First-principles data

We ran r²SCAN+rVV10 on the reaction Ti-O + H2O → Ti-OH + H-O of one molecule with one Ti-O bond in glassy SrTiO3 (single reaction site chosen for low E_product, 1.96 Å bond, first shell of attacked Ti: 5 O, of leaving O: 2 Ti and 1 Sr, θ at O = 103° and 121° relative to the bond) (remark: a learned potential made the glass; other bonds change too; the attacked bond doesn't fully break) and found that its zero-point energy correction to the transition-state energy relative to the free gas and the empty glass is -0.01 eV and its ΔE_ZPE for the reaction (starting from the free gas and the empty glass) is 0.10 eV.

When the reaction C2H2N3* + H2 → triazole + H* at a full inhibitor layer of 1,2,4-triazole (bound by triazole + OH* → C2H2N3* + H2O; 2.7 per nm²) on a-Al2O3 (7.2 OH/nm²) (1.11 nm² supercell) is calculated with r²SCAN+rVV10 (remark: one patch of a glass that a learned potential made; the slab has a lower form), the ZPE(TS) − ZPE(separated reactants) is 0.11 eV.

When the reaction Ta-O + NH3 → Ta-NH2 + H-O of one molecule with one Ta-O bond in glassy Ta2O5 (for one 1.92 Å Ta–O bond selected for low product energy, attacked Ta coordinated by 5 O, leaving O by 2 Ta, Ta–O–Ta angle 153°) is calculated with r²SCAN+rVV10 (remark: a learned potential made the glass; the attacked bond doesn't fully break), the zero-point energy correction to the transition-state energy relative to the free gas and the empty glass is 0.02 eV.

We ran r²SCAN+rVV10 on the reaction Si-O + HCl → Si-Cl + H-O of one molecule with one Si-O bond in porous OSG low-k dielectric (SiCOH) with Si:CH3 = 3:2 (represented by Si27C18O45H54) (for one 1.64 Å Si–O bond selected for low transition-state energy, attacked Si coordinated by 3 O and 1 C, leaving O by 2 Si, Si–O–Si angle 133°) (remark: the glass is a bond-switching model; rough, as the saddle's unstable mode wasn't resolved; a higher saddle may lie on the way) and found that its zero-point energy correction to the transition-state energy relative to the free gas and the empty glass is 0.11 eV.

We ran r²SCAN+rVV10 on the reaction SiH2(g) + CH3* → CH2(SiH3)* (insertion in a surface bond) at a surface Si atom on otherwise H-covered 4H-SiC(0001) (a neighbouring Si bears H, 0.98 nm² cell) (remark: a structure isn't fully relaxed) and found that its ΔZPE of the transition state relative to the separated reactants is 0.02 eV, its change in zero-point energy on adsorption, before reaction is 0.07 eV and its ΔZPE of reaction (separated reactants → product) is 0.11 eV.

When the reaction Ti-O + H2 → Ti-H + H-O of one molecule with one Ti-O bond in amorphous TiO2 (at one 1.92 Å bond picked as typical, with the attacked Ti bonded to 6 O, and the leaving O to 3 Ti at angles of 97° and 155° to the bond) is calculated with r²SCAN+rVV10 (remark: a learned potential made the glass; other bonds change too; reducing the cations instead may be far more favourable; the attacked bond doesn't fully break), the zero-point energy correction to the transition-state energy relative to the free gas and the empty glass is 0.21 eV.

We ran r²SCAN+rVV10 on the reaction Si-C + H2 → Si-H + H-C of one molecule with one Si-C bond in OSG network (SiCOH) of composition Si32C16O48H32 whose bridging units are 25% CH2 (one typical bond, r = 1.87 Å, θ(Si–C–X) = 109°/110°/116°, nearest neighbors of attacked Si: 1 O and 3 C, of leaving C: 2 H and 2 Si) (remark: the glass is a bond-switching model; other bonds change too) and found that its zero-point energy correction to the transition-state energy relative to the free gas and the empty glass is 0.15 eV.

We ran r²SCAN+rVV10 on the reaction Si-O + HCl → Si-Cl + H-O of one molecule with one Si-O bond in fluorosilicate glass (SiOF) with 7% F (modelled as Si36F8O68) (at one 1.59 Å bond picked as typical, with the attacked Si bonded to 1 F and 3 O, and the leaving O to 2 Si at an angle of 153° to the bond) (remark: the glass is a bond-switching model; rough, as the saddle's unstable mode wasn't resolved; the attacked bond doesn't fully break) and found that its zero-point energy correction to the transition-state energy relative to the free gas and the empty glass is 0.11 eV.

When the reaction Zr-O + H2 → Zr-H + H-O of one molecule with one Zr-O bond in amorphous ZrO2 (at one 2.07 Å bond picked for a low transition state, with the attacked Zr bonded to 6 O, and the leaving O to 3 Zr at angles of 126° and 129° to the bond) is calculated with r²SCAN+rVV10 (remark: a learned potential made the glass; other bonds change too; the attacked bond doesn't fully break; a higher saddle may lie on the way), the zero-point energy correction to the transition-state energy relative to the free gas and the empty glass is 0.12 eV.

When the reaction Si-Si + HF → Si-F + H-Si of one molecule with one Si-Si bond in amorphous Si40O70 (SiOₓ, x = 1.75) (for a typical Si–Si bond of 2.32 Å, with 3 O and 1 Si neighbors on the attacked atom and 3 O and 1 Si on the leaving atom, whose other bonds make angles of 104°, 114° and 115° with this bond) is calculated with r²SCAN+rVV10 (remark: the glass is a bond-switching model; other bonds change too), the zero-point energy correction to the transition-state energy relative to the free gas and the empty glass is -0.03 eV.

We ran r²SCAN+rVV10 on the reaction Si-CH3 + HBr → Si-Br + CH4 of one molecule with one Si-CH3 bond in hydrogenated amorphous SiCN with 39 atomic percent hydrogen (simulated as Si36N22C28H54) (one typical bond, r = 1.86 Å, θ(Si–C–X) = 110°/110°/113°, nearest neighbors of attacked Si: 2 N and 2 C, of leaving C: 3 H and 1 Si) (remark: the glass is a bond-switching model; the highest of 2 saddles) and found that its zero-point energy correction to the transition-state energy relative to the free gas and the empty glass is 0.02 eV.

We ran r²SCAN+rVV10 on the reaction P-O + H2 → P-H + H-O of one molecule with one P-O bond in phosphosilicate glass (P/Si molar ratio 0.125, simulated as Si32P4O74) (one bond chosen as representative, 1.59 Å long, coordination 4 O at the attacked P and 2 P at the leaving O, angle at that O 133°) (remark: the glass is a bond-switching model; the highest of 2 saddles; the H passes by way of another atom; a higher saddle may lie on the way) and found that its zero-point energy correction to the transition-state energy relative to the free gas and the empty glass is 0.13 eV.

We ran r²SCAN+rVV10 on the reaction Si-N + NH3 → Si-NH2 + H-N of one molecule with one Si-N bond in amorphous Si28B24N54C8H10 cell representing SiBCN with 8 at.% H (single bond of length 1.71 Å chosen for a low saddle-point energy, nearest neighbours 2 N and 1 C for the attacked Si and 3 Si for the leaving N, angles to the bond at the latter 112° and 114°) (remark: the glass is a bond-switching model; this glass's gap and easiest reactions may be those of defects; the attacked bond doesn't fully break) and found that its zero-point energy correction to the transition-state energy relative to the free gas and the empty glass is 0.00 eV and its ΔE_ZPE for the reaction (starting from the free gas and the empty glass) is 0.13 eV.

When the etch step (*N)SiF3 + HF(g) + HF(g) → *NH + HF(g) + SiF4(g) (HF breaking the last Si-N back bond, with a second HF as the proton's relay; once the site has reacted with 2 HF) on a-Si3N4 slab carrying 4.3 F and 4.3 NH per nm² of surface (surface Si with pre-reaction bonds to F of 1.57, 1.57 and 1.58 Å and to N of 1.68 Å, of which the 1.68 Å one breaks, lateral cell area 1.16 nm²) is calculated with r²SCAN+rVV10 (remark: one patch of a glass that a learned potential made; one site of one small amorphous model; the reference surface relaxed to a lower form; the surface is metastable, as it has a lower form), the ZPE(TS) − ZPE(separated reactants) is 0.09 eV.

We ran r²SCAN+rVV10 on the reaction Si-Si + H2O → Si-OH + H-Si of one molecule with one Si-Si bond in hydrogenated amorphous silicon, with 10% H (modelled as H12Si108) (at one 2.43 Å bond picked for a low transition state and for a low product, with the attacked Si bonded to 4 Si, and the leaving Si to 4 Si at angles of 62°, 91° and 119° to the bond) (remark: a learned potential made the glass; some cells of the glass have a lower form; the highest of 2 saddles) and found that its zero-point energy correction to the transition-state energy relative to the free gas and the empty glass is 0.04 eV.

We ran r²SCAN+rVV10 on the reaction C4H10O3P* + H2O → BuPO3H2 + OH* at a full inhibitor layer of butylphosphonic acid (bound by BuPO3H2 + OH* → PC4H10O3* + H2O; 5.6 per nm²) on Cu native-oxide surrogate, Cu2O(100) with 5.6 bridging OH per square nanometer (1.43 nm² supercell) and found that its ZPE(TS) − ZPE(separated reactants) is 0.05 eV.

We ran r²SCAN+rVV10 on the reaction Si-O + HCl → Si-Cl + H-O of one molecule with one Si-O bond in glassy Si2N2O (for one 1.63 Å Si–O bond selected for low transition-state energy, attacked Si coordinated by 3 O and 1 N, leaving O by 2 Si, Si–O–Si angle 122°) (remark: a learned potential made the glass; the attacked bond doesn't fully break) and found that its zero-point energy correction to the transition-state energy relative to the free gas and the empty glass is -0.01 eV and its ΔE_ZPE for the reaction (starting from the free gas and the empty glass) is 0.15 eV.

When the reaction Si-OH + HF → Si-F + H2O of one molecule with one Si-OH bond in amorphous SiO2 containing one OH for every six silicon atoms (simulated as Si36O75H6) (at one typical 1.61 Å bond of the attacked SiO4 unit, leaving O attached to 1 H and 1 Si, its other bond at 119° to this one) is calculated with r²SCAN+rVV10 (remark: the glass is a bond-switching model; a higher saddle may lie on the way), the zero-point energy correction to the transition-state energy relative to the free gas and the empty glass is 0.02 eV.

We ran r²SCAN+rVV10 on the reaction Si-Si + H2 → Si-H + H-Si of one molecule with one Si-Si bond in amorphous hydrogenated silicon carbide (a-SiC:H) containing 42 at.% hydrogen (Si40C44H60 model) (for a typical Si–Si bond of 2.28 Å, with 2 C and 2 Si neighbors on the attacked atom and 3 C and 1 Si on the leaving atom, whose other bonds make angles of 103°, 112° and 117° with this bond) (remark: the glass is a bond-switching model; other bonds change too; leaves out any barrier to the bond's final parting) and found that its zero-point energy correction to the transition-state energy relative to the free gas and the empty glass is 0.10 eV.

When the reaction Al-O + NH3 → Al-NH2 + H-O of one molecule with one Al-O bond in amorphous Zr2Al2O7 (at one 1.96 Å bond picked as typical, with the attacked Al bonded to 5 O, and the leaving O to 1 Al and 2 Zr at angles of 102° and 139° to the bond) is calculated with r²SCAN+rVV10 (remark: a learned potential made the glass; other bonds change too; the attacked bond doesn't fully break), the zero-point energy correction to the transition-state energy relative to the free gas and the empty glass is 0.15 eV and the ΔE_ZPE for the reaction (starting from the free gas and the empty glass) is 0.17 eV.

We ran r²SCAN+rVV10 on the reaction Si-C + HF → Si-F + H-C of one molecule with one Si-C bond in amorphous Si40O40N18C10H14 cell representing SiOCN with 11 at.% H (at one 1.84 Å bond picked for a low transition state, with the attacked Si bonded to 2 O, 1 N and 1 C, and the leaving C to 4 Si at angles of 96°, 103° and 119° to the bond) (remark: the glass is a bond-switching model; other bonds change too; the highest of 2 saddles; the H passes by way of another atom; a higher saddle may lie on the way) and found that its zero-point energy correction to the transition-state energy relative to the free gas and the empty glass is 0.07 eV.

We ran r²SCAN+rVV10 on the reaction PH3(g) → PH2* + H* (dissociative adsorption; PH2 goes to the Si atom and H to the As atom) at the two atoms of one dimer (bare Si and bare As) on clean (001) surface of silicon with 2×1 periodicity (2.36 nm² surface cell) and found that its ΔZPE of the transition state relative to the separated reactants is -0.01 eV and its ΔZPE of reaction (separated reactants → product) is 0.05 eV.

When the etch step (*O)SiF3 + HCl(g) + H2O(g) → *OH + H2O(g) + SiClF3(g) (HCl breaking the last Si-O back bond, with H2O as the proton's relay; once the site has reacted with 1 HF) on (0001) face of alpha-quartz SiO2 bearing 9.7 geminal silanols per square nanometer (1.44 nm² surface cell) is calculated with r²SCAN+rVV10, the ZPE(TS) − ZPE(separated reactants) is 0.25 eV and the change in zero-point energy from isolated reactants to isolated products is 0.10 eV.

When the reaction Si-O + HF → Si-F + H-O of one molecule with one Si-O bond in methylated silica glass (SiCOH) with three Si atoms per methyl group (simulation cell Si30C10O55H30) (one bond chosen as representative, 1.62 Å long, coordination 4 O at the attacked Si and 2 Si at the leaving O, angle at that O 132°) is calculated with r²SCAN+rVV10 (remark: the glass is a bond-switching model; the highest of 2 saddles), the zero-point energy correction to the transition-state energy relative to the free gas and the empty glass is 0.02 eV.